Computed values

DFT-HSE06 run on In₃SbSeS (Cmcm, orthorhombic) (remark: doubtful: the cell and its end members may not have kept one structure) finished: energy of mixing from In3SbSe2 and In3SbS2 in the I4/mmm structure = 0.486 meV/atom